| Compound | Symmetry | Method | Result | experiment |
|---|---|---|---|---|
| layered perovskite LiLaTiO₄ | - | r2SCAN meta-GGA | density of states effective mass for electrons 2.5 m₀; effective density of states at the conduction band edge at room temperature 1e+20 cm^-3; E_CB2 − E_CB1 0.00 eV; mh* 5.7 m₀; hole DOS effective mass 12 m₀; 300 K effective density of valence-band states NV 1.1e+21 cm^-3 | - |
| ScPuO₃ (scandium plutonium oxide) | Pnma, #62 | r2SCAN meta-GGA | density of states effective mass for electrons 2.4 m₀; effective density of states at the conduction band edge at room temperature 9.2e+19 cm^-3; spacing of the two lowest conduction bands in the spin channel of the CBM 0.09 eV; E_CBM(opposite spin) − E_CBM 1.09 eV; mh* 19 m₀; hole DOS effective mass 13 m₀ | - |
| FeU₂S₅ (iron uranium sulfide) | C2/c, #15 | r2SCAN meta-GGA | density of states effective mass for electrons 19 m₀; effective density of states at the conduction band edge at room temperature 2.1e+21 cm^-3; spacing of the two lowest conduction bands in the spin channel of the CBM 0.01 eV; mh* 4.3 m₀; hole DOS effective mass 5.6 m₀; 300 K effective density of valence-band states NV 3.3e+20 cm^-3 | - |
| Li₂BaPtCl₈ (lithium barium platinum chloride) | P1̄, #2 | r2SCAN+rVV10 | density of states effective mass for electrons 3.1 m₀; effective density of states at the conduction band edge at room temperature 1.3e+20 cm^-3; E_CB2 − E_CB1 0.51 eV; mh* 3.3 m₀; hole DOS effective mass 3.5 m₀; 300 K effective density of valence-band states NV 1.7e+20 cm^-3 | - |
| RbAl(SO₄)₂ | P3̄m1, #164 | r2SCAN meta-GGA | density of states effective mass for electrons 0.52 m₀; effective density of states at the conduction band edge at room temperature 9.5e+18 cm^-3; E_CB2 − E_CB1 1.38 eV; mh* 3.3 m₀; hole DOS effective mass 14 m₀; 300 K effective density of valence-band states NV 1.3e+21 cm^-3 | - |
| Ce4Si3S12 | R3c | r2SCAN meta-GGA | density of states effective mass for electrons 18 m₀; effective density of states at the conduction band edge at room temperature 1.8e+21 cm^-3; spacing of the two lowest conduction bands in the spin channel of the CBM 0.00 eV; E_CBM(opposite spin) − E_CBM 0.59 eV; mh* 45 m₀; hole DOS effective mass 11 m₀ | - |
| Ti₂(SO₄)₃ | P1̄, #2 | r2SCAN+U | density of states effective mass for electrons 8.0 m₀; effective density of states at the conduction band edge at room temperature 5.7e+20 cm^-3; spacing of the two lowest conduction bands in the spin channel of the CBM 0.00 eV; E_CBM(opposite spin) − E_CBM 0.66 eV; mh* 11 m₀; hole DOS effective mass 6.8 m₀ | - |
| ZnS | P3m1 | r2SCAN meta-GGA | density of states effective mass for electrons 0.20 m₀; effective density of states at the conduction band edge at room temperature 2.3e+18 cm^-3; E_CB2 − E_CB1 0.01 eV; mh* 1.3 m₀; hole DOS effective mass 1.9 m₀; 300 K effective density of valence-band states NV 6.3e+19 cm^-3 | ZnS (phase not stated): hole mass 0.58 m_e (300 K, zincblende and wurtzite not distinguished) |
| RbTlBeF₄ (rubidium thallium beryllium fluoride) | P2₁/m, #11 | r2SCAN meta-GGA | density of states effective mass for electrons 1.4 m₀; effective density of states at the conduction band edge at room temperature 4.2e+19 cm^-3; E_CB2 − E_CB1 0.81 eV; mh* 3.9 m₀; hole DOS effective mass 9.8 m₀; 300 K effective density of valence-band states NV 7.7e+20 cm^-3 | - |
| Cu₂InRuO₆ (copper indium ruthenium oxide) | P1̄, #2 | r2SCAN meta-GGA | density of states effective mass for electrons 3.4 m₀; effective density of states at the conduction band edge at room temperature 1.6e+20 cm^-3; spacing of the two lowest conduction bands in the spin channel of the CBM 0.14 eV; E_CBM(opposite spin) − E_CBM 0.03 eV; mh* 4.0 m₀; hole DOS effective mass 4.3 m₀ | - |
| FrMgBr₃ (francium magnesium bromide) | P6₃/mmc, #194 | r2SCAN+rVV10 | density of states effective mass for electrons 0.29 m₀; effective density of states at the conduction band edge at room temperature 3.8e+18 cm^-3; E_CB2 − E_CB1 1.10 eV; mh* 1.8 m₀; hole DOS effective mass 1.6 m₀; 300 K effective density of valence-band states NV 5.1e+19 cm^-3 | - |
| Sr2Re6S11 | R-3c | r2SCAN meta-GGA | density of states effective mass for electrons 9.7 m₀; effective density of states at the conduction band edge at room temperature 7.6e+20 cm^-3; E_CB2 − E_CB1 0.00 eV; mh* 1.3 m₀; hole DOS effective mass 2.0 m₀; 300 K effective density of valence-band states NV 6.8e+19 cm^-3 | - |
| PbNi(SO₄)₂ | C2/m, #12 | r2SCAN+U | density of states effective mass for electrons 8.0 m₀; effective density of states at the conduction band edge at room temperature 5.7e+20 cm^-3; spacing of the two lowest conduction bands in the spin channel of the CBM 0.04 eV; mh* 4.6 m₀; hole DOS effective mass 5.0 m₀; 300 K effective density of valence-band states NV 2.8e+20 cm^-3 | - |
| NaNb₂O₄(PO₄) | P2₁2₁2₁, #19 | r2SCAN meta-GGA | density of states effective mass for electrons 3.2 m₀; effective density of states at the conduction band edge at room temperature 1.4e+20 cm^-3; E_CB2 − E_CB1 0.00 eV; mh* 5.9 m₀; hole DOS effective mass 6.9 m₀; 300 K effective density of valence-band states NV 4.6e+20 cm^-3 | - |
| RbLaVS₄ (rubidium lanthanum vanadium sulfide) | P1̄, #2 | r2SCAN+rVV10 | density of states effective mass for electrons 3.7 m₀; effective density of states at the conduction band edge at room temperature 1.8e+20 cm^-3; spacing of the two lowest conduction bands in the spin channel of the CBM 0.01 eV; E_CBM(opposite spin) − E_CBM 0.61 eV; mh* 5.0 m₀; hole DOS effective mass 4.4 m₀ | - |
| C₁₆H₁₁BrO | Pc, #7 | r2SCAN+rVV10 | density of states effective mass for electrons 2.7 m₀; effective density of states at the conduction band edge at room temperature 1.1e+20 cm^-3; E_CB2 − E_CB1 0.00 eV; mh* 2.8 m₀; hole DOS effective mass 3.9 m₀; 300 K effective density of valence-band states NV 1.9e+20 cm^-3 | - |
| Li7N2Br | Cmmm | r2SCAN meta-GGA | density of states effective mass for electrons 0.37 m₀; effective density of states at the conduction band edge at room temperature 5.7e+18 cm^-3; E_CB2 − E_CB1 1.90 eV; mh* 1.8 m₀; hole DOS effective mass 2.7 m₀; 300 K effective density of valence-band states NV 1.1e+20 cm^-3 | - |
| Cs₂NiU₃O₁₂ (cesium nickel uranium oxide) | R3̄m, #166 | r2SCAN+U | density of states effective mass for electrons 31 m₀; effective density of states at the conduction band edge at room temperature 4.3e+21 cm^-3; E_CB2 − E_CB1 0.00 eV; mh* 3.3 m₀; hole DOS effective mass 5.9 m₀; 300 K effective density of valence-band states NV 3.6e+20 cm^-3 | - |
| C₃₅H₃₈O₅ | P1, #1 | r2SCAN+rVV10 | density of states effective mass for electrons 18 m₀; effective density of states at the conduction band edge at room temperature 1.9e+21 cm^-3; E_CB2 − E_CB1 0.32 eV; mh* 16 m₀; hole DOS effective mass 10 m₀; 300 K effective density of valence-band states NV 8.4e+20 cm^-3 | - |
| Ba₄Cr₂WMoO₁₂ | R3̄m, #166 | r2SCAN+U | density of states effective mass for electrons 1.9 m₀; effective density of states at the conduction band edge at room temperature 6.5e+19 cm^-3; spacing of the two lowest conduction bands in the spin channel of the CBM 0.73 eV; mh* 2.4 m₀; hole DOS effective mass 4.7 m₀; 300 K effective density of valence-band states NV 2.6e+20 cm^-3 | - |
| C₁₂H₁₃NO | P2₁, #4 | r2SCAN+rVV10 | density of states effective mass for electrons 2.6 m₀; effective density of states at the conduction band edge at room temperature 1e+20 cm^-3; E_CB2 − E_CB1 0.31 eV; mh* 3.2 m₀; hole DOS effective mass 6.9 m₀; 300 K effective density of valence-band states NV 4.6e+20 cm^-3 | - |
| NdAuO₃ (neodymium gold oxide) | Pbcm, #57 | r2SCAN meta-GGA | density of states effective mass for electrons 8.3 m₀; effective density of states at the conduction band edge at room temperature 6e+20 cm^-3; E_CB2 − E_CB1 0.00 eV; mh* 1.7 m₀; hole DOS effective mass 3.6 m₀; 300 K effective density of valence-band states NV 1.7e+20 cm^-3 | - |
| C2H8N4O3 | P21/c | r2SCAN+rVV10 | density of states effective mass for electrons 4.7 m₀; effective density of states at the conduction band edge at room temperature 2.6e+20 cm^-3; E_CB2 − E_CB1 0.00 eV; mh* 7.1 m₀; hole DOS effective mass 9.3 m₀; 300 K effective density of valence-band states NV 7.1e+20 cm^-3 | - |
| Ba₂V₂O₇ (barium vanadium oxide) | P1̄, #2 | r2SCAN meta-GGA | density of states effective mass for electrons 18 m₀; effective density of states at the conduction band edge at room temperature 1.9e+21 cm^-3; E_CB2 − E_CB1 0.11 eV; mh* 5.6 m₀; hole DOS effective mass 9.1 m₀; 300 K effective density of valence-band states NV 6.9e+20 cm^-3 | - |
| NaHoSiO₄ | Pnma, #62 | r2SCAN meta-GGA | density of states effective mass for electrons 0.51 m₀; effective density of states at the conduction band edge at room temperature 9e+18 cm^-3; E_CB2 − E_CB1 0.95 eV; mh* 3.2 m₀; hole DOS effective mass 6.7 m₀; 300 K effective density of valence-band states NV 4.4e+20 cm^-3 | - |
| Cu₃Nb₂O₈ (copper niobium oxide) | P1̄, #2 | r2SCAN meta-GGA | density of states effective mass for electrons 9.1 m₀; effective density of states at the conduction band edge at room temperature 6.8e+20 cm^-3; spacing of the two lowest conduction bands in the spin channel of the CBM 0.00 eV; mh* 6.7 m₀; hole DOS effective mass 9.6 m₀; 300 K effective density of valence-band states NV 7.5e+20 cm^-3 | - |
| KTiSnCl6 | C2/c | r2SCAN+U+rVV10 | density of states effective mass for electrons 9.0 m₀; effective density of states at the conduction band edge at room temperature 6.7e+20 cm^-3; spacing of the two lowest conduction bands in the spin channel of the CBM 0.00 eV; E_CBM(opposite spin) − E_CBM 0.67 eV; mh* 3.7 m₀; hole DOS effective mass 6.3 m₀ | - |
| C₈H₈N₂O₄ | P1̄, #2 | r2SCAN+rVV10 | density of states effective mass for electrons 4.3 m₀; effective density of states at the conduction band edge at room temperature 2.3e+20 cm^-3; E_CB2 − E_CB1 0.36 eV; mh* 17 m₀; hole DOS effective mass 14 m₀; 300 K effective density of valence-band states NV 1.3e+21 cm^-3 | - |
| C12H36I4O6S6Zn | R-3 | r2SCAN+rVV10 | density of states effective mass for electrons 17 m₀; effective density of states at the conduction band edge at room temperature 1.8e+21 cm^-3; E_CB2 − E_CB1 2.05 eV; hole DOS effective mass 19 m₀; 300 K effective density of valence-band states NV 2.1e+21 cm^-3; valence-band separation Ev1 − Ev2 0.35 eV | - |
| Rb₃SmDy₂S₆ (rubidium samarium dysprosium sulfide) | C2/m, #12 | r2SCAN+rVV10 | density of states effective mass for electrons 1.3 m₀; effective density of states at the conduction band edge at room temperature 3.8e+19 cm^-3; E_CB2 − E_CB1 0.48 eV; mh* 0.92 m₀; hole DOS effective mass 1.8 m₀; 300 K effective density of valence-band states NV 5.8e+19 cm^-3 | - |
| WCl₃ (tungsten chloride) | P1, #1 | r2SCAN+U+rVV10 | density of states effective mass for electrons 7.6 m₀; effective density of states at the conduction band edge at room temperature 5.3e+20 cm^-3; spacing of the two lowest conduction bands in the spin channel of the CBM 0.60 eV; E_CBM(opposite spin) − E_CBM 0.03 eV; mh* 3.3 m₀; hole DOS effective mass 2.3 m₀ | - |
| CsFeCrCl₆ (cesium iron chromium chloride) | C2, #5 | r2SCAN+U+rVV10 | density of states effective mass for electrons 13 m₀; effective density of states at the conduction band edge at room temperature 1.1e+21 cm^-3; spacing of the two lowest conduction bands in the spin channel of the CBM 0.01 eV; mh* 28 m₀; hole DOS effective mass 14 m₀; 300 K effective density of valence-band states NV 1.3e+21 cm^-3 | - |